When an ordered monolayer of the carboxylic acid C12H24O2 (R-COOH → RCOO* + ½ H2, R = undecyl) on clean Au(111) (5.49 molecules per nm², 2 per cell) is calculated with optB88-vdW on rev-vdW-DF2 geometries (remark: not checked against measurements; without the herringbone reconstruction), the reaction energy per molecule relative to the uncoated surface and gas-phase molecules (negative = favorable) is -1.11 eV.
We ran optB88-vdW on rev-vdW-DF2 geometries on an ordered monolayer of the thiol C2H6S (R-SH → RS* + H*, R = ethyl, H* on a surface anion) on bare TiO₂(110) in the rutile structure (3.49 molecules per nm², 2 per cell) (remark: not checked against measurements; sensitive to the slab's thickness; protons moved, so the layer isn't quite the equation's product) and found that its reaction energy per molecule relative to the uncoated surface and gas-phase molecules (negative = favorable) is -1.15 eV.
We ran r2SCAN+rVV10 on rev-vdW-DF2 geometries on an ordered monolayer of the alcohol C18H38O (R-OH → RO* + H*, R = octadecyl, H* on a surface anion) on bare α-Al2O3(1-102) (4.11 molecules per nm², 1 per cell) (remark: not checked against measurements) and found that its reaction energy per molecule relative to the uncoated surface and gas-phase molecules (negative = favorable) is -3.48 eV.
We ran r2SCAN+rVV10 on rev-vdW-DF2 geometries on an ordered monolayer of the carboxylic acid C5H10O2 (R-COOH → RCOO* + H*, R = butyl, H* on a surface anion) on bare AlN(10-10) (3.24 molecules per nm², 1 per cell) (remark: not checked against measurements) and found that its reaction energy per molecule relative to the uncoated surface and gas-phase molecules (negative = favorable) is -5.11 eV.
When an ordered monolayer of the carboxylic acid C12H22O2 (R-COOH → RCOO* + ½ H2, R = undec-10-enyl) on clean Ir(111) (5.24 molecules per nm², 1 per cell) is calculated with r2SCAN+rVV10 on rev-vdW-DF2 geometries (remark: not checked against measurements; a thicker slab probably binds a little more strongly), the reaction energy per molecule relative to the uncoated surface and gas-phase molecules (negative = favorable) is -1.73 eV.
We ran rev-vdW-DF2 on an ordered monolayer of the phosphonic acid C4H11O3P (R-PO(OH)2 → RPO3* + H2, R = butyl) on clean Al(111) (4.15 molecules per nm², 2 per cell) (remark: not checked against measurements; a thicker slab binds a little more weakly) and found that its reaction energy per molecule relative to the uncoated surface and gas-phase molecules (negative = favorable) is -3.47 eV and its ΔE_rxn per unit area (vs uncoated surface + gas, negative if exothermic) is -14.4 eV/nm².
We ran optB88-vdW on rev-vdW-DF2 geometries on an ordered monolayer of the alcohol C10H5F17O (R-OH → RO* + ½ H2, R = 1H,1H,2H,2H-perfluorodecyl) on bare Ag(111) (2.78 molecules per nm², 1 per cell) (remark: not checked against measurements) and found that its reaction energy per molecule relative to the uncoated surface and gas-phase molecules (negative = favorable) is -0.99 eV.
When an ordered monolayer of the thiol C10H5F17S (R-SH → RS* + H*, R = 1H,1H,2H,2H-perfluorodecyl, H* on a surface anion) on bare SnO₂(110) in the rutile structure (3.11 molecules per nm², 2 per cell) is calculated with BEEF-vdW on rev-vdW-DF2 geometries (remark: not checked against measurements; sensitive to the slab's thickness), the reaction energy per molecule relative to the uncoated surface and gas-phase molecules (negative = favorable) is -2.26 eV.
When an ordered monolayer of the carboxylic acid C11H5F17O2 (R-COOH → RCOO* + H*, R = 1H,1H,2H,2H-perfluorodecyl, H* on a surface anion) on bare tetragonal SrTiO3(001), TiO2-ended (3.3 molecules per nm², 1 per cell) is calculated with optB88-vdW on rev-vdW-DF2 geometries (remark: not checked against measurements), the reaction energy per molecule relative to the uncoated surface and gas-phase molecules (negative = favorable) is -3.33 eV.
We ran rev-vdW-DF2 on an ordered monolayer of the thiol C12H26S (R-SH → RS* + ½ H2, R = dodecyl) on uncoated RuAl(110) substrate (3.99 molecules per nm², 1 per cell) (remark: not checked against measurements; r2SCAN+rVV10's magnetism here may be an artefact) and found that its reaction energy per molecule relative to the uncoated surface and gas-phase molecules (negative = favorable) is -3.14 eV, its ΔE_rxn per unit area (vs uncoated surface + gas, negative if exothermic) is -12.5 eV/nm² and its work function Φ of the uncoated substrate is 4.97 eV.